DFT results

gaseous RhCl⁻ (doublet, anion of: rhodium monochloride) was studied in ωB97X-D3(BJ), where its internuclear separation R(Rh–Cl) equals 2.327 angstrom.

The reaction (O)2AlCl* + H2O → (O)2Al(OH)* + HCl (co-reactant's ligand exchange; following O-H* + AlCl3 → O-AlCl2* + HCl and then O-H* + O-AlCl2* → (O)2AlCl* + HCl; the grafted Al is bonded to two O and one OH of the surface) on α-Al₂O₃(0001), hydroxylated, 15.3 bridging OH groups/nm² (1.37 nm² cell) was studied in r²SCAN+rVV10, where its Al-O bond length of the newly formed bond in the product equals 1.72 angstrom.

the reaction Al(C2H5)(acac)* → Al(acac)* + C2H5* on Al-terminated θ-CuAl2(001) (acac: acetylacetonate) was studied in harmonic transition-state theory on r²SCAN+rVV10//rev-vdW-DF2 (remark: the same calculation in rev-vdW-DF2 missed its lab check on barriers), where its log10 of the forward rate coefficient in s⁻¹ at 200 °C equals -0.7, its log10 of the forward rate coefficient in s⁻¹ at 300 °C equals 1.7 and its log10 of the forward rate coefficient in s⁻¹ at 400 °C equals 3.4.

A Li_Zn center in zinc monoxide (in its lowest form at each charge) was studied in DFT-r2SCAN (remark: unreliable, as a carrier is only weakly bound; not checked against measurements), where its rate of change of formation energy with (001) in-plane biaxial tensile strain at charge 0 equals 49 meV/%, its minimum ∂E_form/∂ε over orientations, uniaxial tension along [100] with lateral relaxation, charge state 0 equals 13 meV/% and its strain derivative of the defect formation energy for uniaxial stress along [100] (tensile strain positive), charge state 0, maximum over defect orientations equals 13 meV/%.

Within r²SCAN on r²SCAN+rVV10 geometries, a surface Si atom (bonded to 4 Ni and Si, and to O of the adsorbate; 0.1 Å above the adsorbate-free surface's top heavy atom) beside adsorbed atomic O on bare NiSi(010), in the setting Pnma, whose b is the shortest axis (coverage 0.89 per nm²) (remark: the thin slab distorts; the surface is metastable, as it has a lower form; a bond of the surface opens) is found to have a net Bader charge of the silicon atom in the ground state of 1.09 e and a Bader charge of Si with the core hole (hole charge included) of 0.40 e.

Within PBEsol on r²SCAN geometries, the (110) antiphase boundary in carborundum (No. 216) (after sliding sideways from the ideal structure, with 2×10²⁰ free holes per cm³) (remark: not checked against measurements) is found to have a fault energy per unit area of 1938 mJ/m².

gaseous SiMe3(OH) was studied in PBE0-D3(BJ), where its total dipole moment equals 1.30 D, its HOMO level equals -7.99 eV, its computed HOMO–LUMO gap equals 7.66 eV, its ZPVE equals 326.9 kJ/mol, its standard absolute molar entropy, 298 K equals 370 J/(mol K) and its harmonic wavenumber of the strongest infrared band equals 888 1/cm.

polar orthorhombic (Pca21) ZrO₂ with Ce on 6.25% of the cation sites ((111) film at +3% biaxial strain, one quasi-random Zr30Ce2O64 cell) was studied in DFT-PBEsol (remark: not checked against measurements), where its orientationally averaged static dielectric constant, clamped cell equals 35.7, its static dielectric constant normal to the film at fixed strain equals 36.5, its orientationally averaged ε_∞ equals 5.64, its ε_11^S (static, a = long axis) equals 24.9, its static relative permittivity ε_r along the b axis at constant strain equals 37.4 and its polar-axis (c) static dielectric constant, strain-clamped equals 44.7.

Within CCSD(T)//ωB97X-D3(BJ), the gas-phase dissociative electron attachment e⁻ + SiH2(OEt)2 → SiH(OEt)2 + H⁻ (remark: not checked against measurements) is found to have a thermodynamic threshold (T = 0 K) of 3.35 eV.

An In_Zr center in polar orthorhombic zirconium(IV) oxide (in the growth that favours it most, with chemical potentials relative to the elements of -2.98 eV for In and -8.99 eV for Zr) was studied in r²SCAN with HSE06 band edges + a polaron self-interaction correction (remark: not checked against measurements), where its charge-state 0 formation energy (E_F at the VB maximum) equals 2.02 eV.

a parallel bilayer of MoSe2 on WSe2 in AbA CaC stacking (sites lettered from the bottom, anions in capitals, strained to a common lattice, doped by two symmetric gates, carriers at 300 K, atoms held fixed) was studied in rev-vdW-DF2 with spin-orbit coupling (remark: not checked against measurements), where its electronic free energy relative to AbA BcB stacking at a hole density of 3×10¹³ cm⁻² equals 0.39 meV per unit cell, its electronic free energy relative to AbA BcB stacking at a hole density of 1×10¹³ cm⁻² equals 0.90 meV per unit cell, its electronic free energy relative to AbA BcB stacking at a hole density of 0.3×10¹³ cm⁻² equals 1.24 meV per unit cell, its electronic free energy relative to AbA BcB stacking with no carriers equals 1.41 meV per unit cell, its F_el − F_el(AbA BcB) at 0.3×10¹³ electrons per cm² equals 1.35 meV per unit cell and its F_el − F_el(AbA BcB) at 1×10¹³ electrons per cm² equals 1.23 meV per unit cell.

Within HISS, a near-interface H interstitial at Al₂O₃ on Al₀.₂₅Ga₀.₇₅N(0001) (2.4 Å into the amorphous Al2O3 from interface 1, the Ga face, (0001), of Al0.25Ga0.75N against Al2O3, bonded to 1 O at charge +1, bonded to 3 Al at charge -1) (remark: one site in one model; shallow levels aren't counted; its depth differs with its charge) is found to have a most stable defect charge state with the Fermi energy at the valence-band maximum of Al₀.₂₅Ga₀.₇₅N of 1 e and a stable charge state at the CBM of Al₀.₂₅Ga₀.₇₅N of -1 e.

An O atom (bonded to 2 In and 1 Ga at 1.83 to 2.20 Å) in amorphous 5:1:3 indium-gallium-zinc oxide (defect-free, quenched sample 1) was studied in DFT-r2SCAN (remark: such values missed their lab check; a learned potential made the glass), where its ¹⁷O quadrupole coupling constant (C_Q) equals 4.49 MHz and its electric field gradient asymmetry parameter equals 0.57.

Mo(110) with adsorbed CH₂NC was studied in rev-vdW-DF2 (remark: this method missed its lab check), where its formation energy relative to CH₄(g), NH₃(g) and H₂(g) equals 1.84 eV.

One HCl molecule in P-doped amorphous SiO2 (PSG) with eight Si atoms for every P atom (simulation cell Si₃₂P₄O₇₄) (at one cell's bottleneck, in a ring of 8 Si, 2 P and 10 O atoms, centred 2.03 Å from the nearest atom of the undisturbed glass, closest contact H to O 1.36 Å, at the transition state) was studied in r²SCAN+rVV10 (remark: the glass is a bond-switching model; for the intact gas, which may also react with the glass), where its Bader charge q_mol of the molecule equals -0.07 e, its molecular bond distance d_mol equals 1.407 angstrom, its maximum displacement magnitude among the glass matrix atoms equals 1.13 angstrom and its glass strain energy equals 0.97 eV.

Within harmonic transition-state theory on r²SCAN+rVV10//rev-vdW-DF2, the reaction Ti(N(CH3)2)2Cl2* + Al(CH3)2Cl* → Ti(N(CH3)2)2Cl* + Al(CH3)2Cl2* on Al-terminated γ-TiAl(110) (remark: the same calculation in rev-vdW-DF2 missed its lab check on barriers; the energy of spin polarization is rev-vdW-DF2's; close to its periodic image, so may depend on the cell's size; the slab's lower magnetic state isn't used; further bonds break past the saddle) is found to have a lg(k_f/s⁻¹) at 200 °C, site-normalised, unit coverages of 2.6, a lg(k_f/s⁻¹) at 300 °C, site-normalised, unit coverages of 4.4, a lg(k_f/s⁻¹) at 400 °C, site-normalised, unit coverages of 5.6 and a common logarithm of the rate constant of the back reaction in s⁻¹ per site, at 300 °C and unit coverages of 5.2.

A Br_Ge center in germanium (charge +1, no free-carrier scattering) was studied in HSE06 (partly with r²SCAN force constants) + T-matrix and Boltzmann transport (remark: the same calculation in r2SCAN missed its lab check on dopants that give free carriers; rough, as its electronic state depends on the k-points; rough, as an atom is too loosely held to be harmonic), where its threshold defect concentration (10% decrease in lattice thermal conductivity κ_lat, 300 K) equals 4.3e+18 cm^-3 and its threshold defect concentration (50% decrease in lattice thermal conductivity κ_lat, 300 K) equals 8e+19 cm^-3.

The N_O–C_O center in monoclinic hafnium(IV) oxide (charge 0, spin 1/2, on the O site with 4 Hf at a mean 2.20 Å and the O site with 3 Hf at a mean 2.08 Å, about C1 symmetry) was studied in DD-PBE0 on HSE06 geometries (remark: this charge is never the stable one), where its spin population summed over all C atoms equals 0.59 electrons, its spin population summed over all Hf atoms equals 0.12 electrons, its spin population summed over all N atoms equals 0.16 electrons and its spin population summed over all O atoms equals 0.14 electrons.

Within transition-state theory on optB88-vdW//r²SCAN+rVV10, Si2Cl6 adsorbed on a full inhibitor layer of (dimethylamino)trimethylsilane (bound by SiMe3(NMe2) → SiC5H14N* + ½ H2; 2.0 per nm²), less one molecule per cell, on clean W(110) (1.48 nm² cell, gas at 10 Pa) (remark: not checked against measurements; its electronic state is in doubt; with estimated vibrations) is found to have a log10(θ) at adsorption-desorption equilibrium for the intact molecule, 400 °C, reactions ignored of -6.0.

the gas-phase DEA reaction NiOI + e⁻ → NiI⁻ + O was studied in r²SCAN-D4//ωB97X-D3(BJ) (remark: not checked against measurements; a ground state's spin is unsure), where its thermodynamic threshold (T = 0 K) equals 2.39 eV.

Within r²SCAN + spin-orbit coupling + Boltzmann transport, NiAs-type PtPb (remark: the same calculation in r2SCAN missed its lab check) is found to have a phonon-limited electrical resistivity along a at 373 K of 21.5 uOhm cm, a c-axis phonon-limited resistivity at 373 K of 46.5 uOhm cm and a phonon-limited electrical resistivity at 373 K, averaged over directions of 26.2 uOhm cm.

Within PBEsol on r²SCAN geometries, Ru on W's site in amorphous Ta40W35Si25 (mean over sites) (remark: not checked against measurements; a learned potential made the glass; only 2 sites gave a value; sites were chosen for an easy hop of the host's atom) is found to have a dopant–vacancy pair binding energy, adjacent W vacancy, positive if attractive of 0.15 eV, an E_m (hop into adjacent W vacancy) of 1.28 eV and an activation energy of the vacancy hop relative to that of W itself (difference in barriers minus vacancy binding) of -0.36 eV.

An O atom (bonded to 3 In and 1 Zn; 3.63 Å from the defect) at an O vacancy holding one H (charge -1; as H on metal; the missing O was bonded to 2 In and 2 Ga; nearest metals In at 1.5 Å, Zn at 1.7 Å, In at 2.3 Å, Ga at 2.8 Å and Ga at 3.7 Å) in amorphous In-Ga-Zn oxide (In:Ga:Zn = 4:2:3) was studied in DFT-r2SCAN (remark: such values missed their lab check; a learned potential made the glass; metals trap two of the electrons, and in HSE06 such forms are almost never as stable as charge +1), where its ¹⁷O quadrupole coupling constant (C_Q) equals 2.37 MHz and its electric field gradient asymmetry parameter equals 0.31.

Within ωB97X-D3(BJ), gaseous HfH(NMe2)2 (name: bis(dimethylamido)hydridohafnium) is found to have a Hf–H distance (center to ligand) of 1.899 angstrom, a Hf–N distance (center to ligand) of 2.019 angstrom, a H–Hf–N angle of 119 degrees and an angle N-Hf-N of 122 degrees.